Computed values

Within r2SCAN+rVV10, an isolated slab with 6 metal-atom layers built from bulk P21/c ZrO2 in the (001) orientation (unterminated 2×1 slab cell, 54 Å², 1 Hf replacing Zr, dopants in the middle of the slab) (remark: not checked against measurements) is found to have a mean effective coordination number of Hf of 6.8, a mean bond length of Hf of 2.137 Å, a mean Bader charge of Hf of 2.66 e and a mean change in the bond vectors far from the dopants of 0.00 Å.